First-principles data

When the As–Si complex (As_Ge–Si_Ge) in Ge is calculated with r2SCAN, the pair binding energy (As_Ge^{•} + Si_Ge^{×} -> (As_Ge–Si_Ge)^{•}, positive means attraction) is -0.01 eV.

We ran r2SCAN on the Ag4SiO4 (111) surface [P42/n, No. 86] (outermost layer O, subsurface Ag, from the bulk band edges) and found that its ionization energy is 5.81 eV.

When SnInS2Br [P21/m, No. 11] is calculated with r2SCAN+rVV10, the E_exf per unit area is 19.5 meV/Å², the E_exfol/atom is 85 meV/atom and the monolayer E_vac − E_VBM is 6.42 eV.

We ran r2SCAN with HSE06 band edges on C substituting for As in Mg5BaAs4 [P-3m1, No. 164] (2d position, fractional coordinates 1/3, 2/3, 0.39, growth conditions that best promote this defect) and found that its defect formation enthalpy with the Fermi energy at midgap is 1.84 eV.

When a P vacancy defect in Mg2K2AsP [P4mm, No. 99] (defect formation energy minimized over growth conditions) is calculated with r2SCAN+rVV10 with HSE06 band edges, the defect formation enthalpy with the Fermi energy at midgap is 1.04 eV.

When a neutral Fe vacancy in Fe4Al3B2 [P4/mmm] (site 4j at 0.32 0.32 0, Fe-rich) is calculated with r2SCAN, the defect formation energy is 1.40 eV.

We ran r2SCAN with HSE06 band edges on Mg on In's site in InF3 [R-3c] (remark: further charges may be stable) and found that its (−/0) acceptor level above the valence band is 2.98 eV and its (−/0) acceptor level below the conduction band is 3.47 eV.

When a Si antisite on the C site in 4H-SiC is calculated with HSE06 (remark: shallow levels aren't counted), the q_max (most positive stable charge) is 1 e and the minimum stable defect charge q is 0 e.

When a Ge antisite on the S site in GeS2 [I-42d, No. 122] is calculated with r2SCAN with HSE06 band edges, the free-to-bound emission linewidth at 300 K (electron capture in charge state +2) is 0.48 eV.

When the ErLiGe (0001) surface [P-62m, No. 189] (outermost layer Er3Ge, subsurface Li3Ge2) is calculated with r2SCAN, the work function is 3.71 eV.

We ran HSE06 on the Mg–Cu complex (Mg_Si–Cu_i) in low quartz (SiO2) (remark: Mg_Si–Cu_i(+1) can rearrange into a lower defect; Mg_Si–Cu_i can rearrange into a lower defect) and found that its (+/2+) double donor level above the valence band is 0.37 eV and its (+/2+) double donor level below the conduction band is 7.41 eV.

When Cl substituting for O in Ga5Bi3O12 [Ia-3d, No. 230] is calculated with r2SCAN with HSE06 band edges (remark: further charges may be stable), the (−/+) transition level above the valence band is 3.39 eV and the (−/+) transition level below the conduction band is 1.01 eV.

We ran r2SCAN on the vacancy–H complex (Vac_In–H_i) in ZnGaInO4 [P2/m, No. 10] (ordered mixed crystal) (remark: the host may rearrange around v_In–H_i(+1)) and found that its (−/+) transition level above the valence band is -0.02 eV.

When the (101) surface of UNi2B2C [I4/mmm] (ending in Ni over B) is calculated with r2SCAN, the work function is 4.74 eV.

We ran DD-RSH-CAM on Nb substituting for Si in SiP2O7 [P63/m, No. 176] and found that its (0/+) donor level above the valence band is 5.24 eV, its (0/+) donor level below the conduction band is 5.93 eV, its (−/0) acceptor level above the valence band is 7.31 eV and its (−/0) acceptor level below the conduction band is 3.86 eV.

When the Hf–Zr complex (Hf_Al–Zr_Al) in alpha-Al2O3 is calculated with HSE06, the pair binding energy (Fermi level at the valence band maximum, positive means attraction) is -0.34 eV, the pair binding energy (Fermi level in the middle of the gap, positive means attraction) is -0.34 eV and the pair binding energy (neutral pair from neutral constituents, positive means attraction) is 1.63 eV.

We ran r2SCAN on B3 ZnO and found that its calculated band gap is 1.13 eV. In experiments on it, the band gap is 3.27 eV (zinc blende).

When a Te vacancy defect in 2H-MoTe2 [P63/mmc, No. 194] is calculated with HSE06, the free-to-bound emission linewidth at 300 K (hole capture in charge state -1) is 0.17 eV.

We ran r2SCAN on the IrNiTi2 (110) surface [Fm-3m, No. 225] (outermost layer IrNiTi2, subsurface IrNiTi2) and found that its isotropic surface stress f (tensile positive) is 3.5 N/m.

We ran r2SCAN on the Cs2TeO4 (010) surface [Pnma, No. 62] (outermost layer O, subsurface Cs2TeO2) and found that its energy of filled surface states above the top of the valence band is 0.34 eV and its isotropic surface stress f (tensile positive) is 0.0 N/m.

We ran r2SCAN+rVV10 on AlAsO3 [R-3, No. 148] and found that its E_exf per unit area is 15.6 meV/Å², its E_exfol/atom is 31 meV/atom, its monolayer E_vac − E_VBM is 6.15 eV and its monolayer EA is 0.93 eV.

When the Ru2CaAs2 (103) surface [I4/mmm, No. 139] (outermost layer Ru, subsurface As) is calculated with r2SCAN, the outward displacement of the outermost Ru atoms relative to the slab centre is -0.26 Å.

We ran PBE0 on the Ge–Sc complex (Ge_Zr–Sc_Zr) in monoclinic ZrO2 [P21/c, No. 14] (remark: the host may rearrange around Ge_Zr–Sc_Zr(+1)) and found that its pair binding energy (Ge_Zr^{•} + Sc_Zr^{×} -> (Ge_Zr–Sc_Zr)^{•}, positive means attraction) is 0.32 eV.

We ran r2SCAN on the (010) surface of NaLiCO3 [P1] (ending in Na over O and, on the other side, ending in Li over 2 Li) and found that its γ_avg is 0.64 J/m^2, its energy of filled surface states above the top of the valence band is 0.57 eV and its half the trace of the mean surface stress tensor (tensile positive) is 0.7 N/m.